Simulation summary

## reaction HCOOH* + F* → HCOO* + HF* on Ru(0001) precovered with 11.8 F per nm², lateral cell area: 1.02 nm²
rev-vdW-DF2 results
remark: not checked against measurements; an adsorbed state may be short-lived
ΔE of reaction with adsorbates at infinite separation: -0.12 eV

## polar Pca2₁ phase of Hf0.5Zr0.5O2 with 6.25 cat.% Sn, (111) thin film under -2% epitaxial strain, equal biaxial, one Hf15Zr15Sn2O64 SQS supercell, single-domain, Cartesian 1 along the longest lattice vector of the polar cell, 3 along +P with fluorite as the zero of polarization
PBEsol results
remark: not checked against measurements
stiffness matrix element C11: 412 GPa
stiffness matrix element C22: 397 GPa
stiffness matrix element C33: 374 GPa
stiffness matrix element C23: 135 GPa
stiffness matrix element C13: 130 GPa
stiffness matrix element C12: 173 GPa

## a vacancy of O at the 180° domain wall on (010) in polar orthorhombic (Pca21) Hf0.5Zr0.5O2, with the tetragonal pattern kept and the polar layers in register, cations ordered in planes that alternate along c, at -1% biaxial strain across the polar axis, charge 0, defect at (0.25, 0.75, 0.25) of the non-polar parent's cell, 3-fold O site, one defect per 53 Å² of wall
PBEsol on r2SCAN+rVV10 geometries results
remark: not checked against measurements; the wall slides freely from some places; the wall is held partway through a step, so it depends on the defects' spacing
binding energy between defect and domain wall, E_b > 0 for attraction: 0.109 eV

## cation–anion codoped Pca2₁ ZrO2 (V on 6.25% of cation sites, N on 3.12% of anion sites), 0 GPa, Zr30V2O62N2 quasirandom supercell, single configuration
r2SCAN+rVV10 results
V effective coordination number: 3.9
average length of bonds to V: 1.828 Å
Zr effective coordination number: 6.6
average length of bonds to Zr: 2.139 Å
O effective coordination number: 3.3
average length of bonds to O: 2.129 Å

## beta-Ga2O3 [C2/m], Ca on Ga's site next to Fe on Ga's site, charge +1, spin 3/2, on the Ga site with 6 O at a mean 2.00 Å and the Ga site with 6 O at a mean 2.00 Å, about C1 symmetry, nucleus: O with 1 Fe at 1.74 Å, 1 Ga at 1.92 Å and 1 Ca at 2.28 Å, 1.74 Å from the atom with the most spin
HSE06 results
remark: the ground state is unsure
l = 1 component of the spin population in the atom's PAW sphere: 0.162 electrons

## bixbyite-structure Y2O3(111) slab, originally clean, partially S-exchanged (1.5 O per nm² replaced), A = 1.94 nm² per surface cell
HSE06//r2SCAN+rVV10 results
change in vacuum level on surface modification, aligned to the potential in the slab interior: 1.01 eV

## tetragonal HfO2:Sc,P (P42/nmc, 6.25% Sc and 6.25% P relative to all cations), 0 GPa, Hf28Sc2P2O64 quasirandom supercell, single configuration
LDA results
remark: the same calculation in r2SCAN+rVV10 missed its lab check; the tetragonal cell is distorted, and is tetragonal only on average; the cell is held, and may deform if free; linear only in small fields
mean static k value at fixed strain: 45.5
smallest eigenvalue of the static ε_r tensor at zero strain change: 26.2
intermediate principal clamped static permittivity ε^S: 36.3
highest principal component of the static clamped-strain permittivity: 73.8

## Nb2N (diniobium nitride) [P-31m], substitutional gold on the nitrogen site, most favorable crystallographically distinct site
PBEsol on r2SCAN geometries results
remark: not checked against measurements
E_sol(Au) vs. bulk Au and N2: 8.48 eV

## amorphous 1:4:1 indium-gallium-zinc oxide, H atom (neighbours Ga at 1.66 Å (which has 4 O), Ga at 1.76 Å (4 O); nearest O at 2.27 and 2.28 Å) at interstitial H (charge -1; as H on metal; nearest metals Ga at 1.7 Å, Ga at 1.8 Å, Ga at 2.6 Å, Zn at 2.7 Å and In at 3.1 Å)
r2SCAN results
remark: such values missed their lab check, which had only other elements; a learned potential made the glass; usually not the lowest form at this charge
²H quadrupole coupling constant C_Q: 0.093 MHz
EFG asymmetry parameter η: 0.09

## OH-terminated α-cristobalite SiO2(101), 4.9 single SiOH/nm², reaction O-Mn(C5H5)* + H2 → O-MnH* + CpH (co-reactant's ligand exchange; following O-H* + MnCp2 → O-Mn(C5H5)* + CpH; the grafted Mn is bonded to one O and one OH of the surface), lateral cell area of 1.63 nm²
RPBE//r2SCAN+rVV10 results
remark: not checked against measurements; the reference surface isn't in its lowest form; the reference surface relaxed to a lower form
pre-reaction adsorption energy, negative when bound: 0.08 eV

## 4H-carborundum, silicon–titanium complex (SiC–TiSi), 4H polytype, charge +3, spin 1/2, on the quasi-cubic site of C and the quasi-cubic site of Si, about Cs symmetry, nucleus: Ti with 2 Si at 2.25 to 2.29 Å and 4 C at 2.33 to 2.63 Å, part of the defect and with the most spin
DD-PBE0 on HSE06 geometries results
remark: transition-metal guests' couplings missed their lab check; the ground state is unsure; much of the isotropic part may be the PAW potential's error; the orbital term is left out, and may be large
A_iso(⁴⁷Ti): 14.6 MHz

## amorphous 2:1:3 indium-gallium-zinc oxide, O atom (bonded to 3 In and 1 Zn at 1.98 to 2.36 Å), defect-free, melt-quenched sample 4
LAK on r2SCAN geometries results
remark: such values missed their lab check; a learned potential made the glass
NQCC C_Q for ¹⁷O: -1.63 MHz